Task: estimate the MS2 result for ZrSi₃C₄ (space group No. 25).
Answer: density of states within about 0.2 eV of the Fermi level 0.128 states/eV per atom

Task: estimate the DFT-PBE result for NbZr₂O₆ (space group No. 164).
Answer: density of states within about 0.2 eV of the Fermi level 0.667 states/eV per atom

Q: What does DFT (LDA) give for monoclinic cobalt monogermanide (+2.4% biaxial strain in the (001) plane, other dimensions held)?
A: The density of states within about 0.2 eV of the Fermi level is 0.575 states/eV per atom and the mean in-plane stress, positive in tension is 9.094 GPa.

Task: estimate the DFT-PBE result for RhCoAl₂ (space group No. 123) (-0.75% uniaxial strain along [100]).
Answer: density of states within about 0.2 eV of the Fermi level 0.377 states/eV per atom, mean Fermi velocity 3.719 10⁵ m/s, energy relative to the unstrained cell 0.648 meV/atom and uniaxial stress, positive in tension -2.035 GPa

Q: What does DFT-PBE give for MnAgAl₂ (space group No. 123)?
A: The density of states within about 0.2 eV of the Fermi level is 0.456 states/eV per atom, the mean Fermi velocity is 4.290 10⁵ m/s, the spin polarisation near the Fermi level is -10.15 % and the largest spin moment on one atom is 2.094 μB.

Q: What does DFT-PBEsol give for Ga2NAs (space group R3m) (+0.75% shear strain between [11-20] and [0001])?
A: The density of states within about 0.2 eV of the Fermi level is 0.142 states/eV per atom, the energy relative to the unstrained cell is 0.118 meV/atom and the shear stress is 0.299 GPa.

Q: What does RPBE give for PbNi₃SnS₂ (space group No. 166)?
A: The density of states within about 0.2 eV of the Fermi level is 0.505 states/eV per atom.

Q: What does DFT (LDA) give for Mo₂GaC MAX phase (+2.4% biaxial strain in the (0001) plane)?
A: The density of states within about 0.2 eV of the Fermi level is 0.578 states/eV per atom.

Task: estimate the LDA (VWN) result for MnFeCoPd (space group No. 99).
Answer: density of states within about 0.2 eV of the Fermi level 1.204 states/eV per atom, mean Fermi velocity 2.053 10⁵ m/s, spin polarisation near the Fermi level 40.66 % and largest spin moment on one atom 2.596 μB

Task: estimate the DFT-PBE result for Cr₃Ge (space group No. 223) (+1% biaxial strain in the (001) plane).
Answer: density of states within about 0.2 eV of the Fermi level 0.799 states/eV per atom, energy relative to the unstrained cell 3.068 meV/atom and mean in-plane stress, positive in tension 4.623 GPa

Task: estimate the DFT (LDA) result for AgCu₅Sn₂ (space group No. 6) (+2.4% uniaxial strain along [001], other dimensions held).
Answer: density of states within about 0.2 eV of the Fermi level 0.259 states/eV per atom, energy relative to the unstrained cell 3.624 meV/atom and uniaxial stress, positive in tension 3.573 GPa

Q: What does TPSS give for CoAuSi₂ (space group No. 31)?
A: The density of states within about 0.2 eV of the Fermi level is 0.346 states/eV per atom.

Task: estimate the revPBE result for GaAl₂N₂As (space group No. 156) (remark: doubtful).
Answer: density of states within about 0.2 eV of the Fermi level 0.169 states/eV per atom

Task: estimate the WC result for TiNbGe₂ (space group No. 166).
Answer: density of states within about 0.2 eV of the Fermi level 0.631 states/eV per atom and mean Fermi velocity 3.454 10⁵ m/s

Q: What does DFT-r2SCAN give for CoAl₃ (space group No. 123) (+2.4% biaxial strain in the (001) plane)?
A: The density of states within about 0.2 eV of the Fermi level is 0.461 states/eV per atom, the mean Fermi velocity is 5.614 10⁵ m/s and the mean in-plane stress, positive in tension is 4.637 GPa.

Task: estimate the AM05 result for Pt₂GeSi (space group No. 11).
Answer: density of states within about 0.2 eV of the Fermi level 0.246 states/eV per atom

Q: What does DFT-r2SCAN give for In2AlNAs2 (space group P3m1)?
A: The density of states within about 0.2 eV of the Fermi level is 0.094 states/eV per atom.

Q: What does DFT-PBE give for AgGaHf₂O₆ (space group No. 123)?
A: The density of states within about 0.2 eV of the Fermi level is 0.451 states/eV per atom.

Q: What does DFT-r2SCAN give for ReRu (space group No. 156)?
A: The density of states within about 0.2 eV of the Fermi level is 0.717 states/eV per atom.

Task: estimate the DFT (LDA) result for cubic Laves phase HfNi₂.
Answer: density of states within about 0.2 eV of the Fermi level 0.670 states/eV per atom

Task: estimate the rev-vdW-DF2 result for CdCuO₂ (space group No. 129).
Answer: density of states within about 0.2 eV of the Fermi level 0.306 states/eV per atom

Q: What does DFT (LDA) give for Sn₂S₂SeTe (space group No. 156)?
A: The density of states within about 0.2 eV of the Fermi level is 0.246 states/eV per atom.

Q: What does r2SCAN+D3(BJ)+SOC give for Ta₃NbC₄ (space group No. 221) (remark: doubtful)?
A: The density of states within about 0.2 eV of the Fermi level is 0.323 states/eV per atom.

Q: What does rSCAN give for Ba₂PbSnO₆ (space group No. 123) (remark: doubtful)?
A: The density of states within about 0.2 eV of the Fermi level is 0.022 states/eV per atom.

Task: estimate the DFT-PBE result for In₅N₄As (space group No. 44).
Answer: density of states within about 0.2 eV of the Fermi level 0.098 states/eV per atom, shear modulus (Hill average) 40.69 GPa and Young's modulus (Hill average) 107.3 GPa

Q: What does AM05 give for La₂FeTiO₆ (space group No. 123) (at 3 GPa)?
A: The density of states within about 0.2 eV of the Fermi level is 0.280 states/eV per atom, the spin polarisation near the Fermi level is -67.14 % and the largest spin moment on one atom is 3.123 μB.

Q: What does DFT-PBEsol give for NbVN₂ (space group No. 44)?
A: The density of states within about 0.2 eV of the Fermi level is 0.151 states/eV per atom and the mean Fermi velocity is 2.662 10⁵ m/s.

Task: estimate the r2SCAN+rVV10 result for ZrCoGe2Si2 (space group C2).
Answer: density of states within about 0.2 eV of the Fermi level 0.586 states/eV per atom

Task: estimate the DFT-PBEsol result for InAl₃N₃As (space group No. 156) (+3% biaxial strain in the (0001) plane, other dimensions held).
Answer: density of states within about 0.2 eV of the Fermi level 0.118 states/eV per atom, energy relative to the unstrained cell 20.51 meV/atom and mean in-plane stress, positive in tension 7.325 GPa

Task: estimate the DFT-r2SCAN result for Ag₂CuSn (space group No. 187) (on the lattice of Pd2CuSn).
Answer: density of states within about 0.2 eV of the Fermi level 0.389 states/eV per atom

Task: estimate the DFT (LDA) result for Au₄Ge₃ (space group No. 166).
Answer: density of states within about 0.2 eV of the Fermi level 0.328 states/eV per atom

Q: What does DFT-PBE give for ZrTiSi₄ (space group No. 22) (+3.38% shear strain between [010] and [100])?
A: The density of states within about 0.2 eV of the Fermi level is 0.366 states/eV per atom, the energy relative to the unstrained cell is 5.321 meV/atom and the shear stress is 3.194 GPa.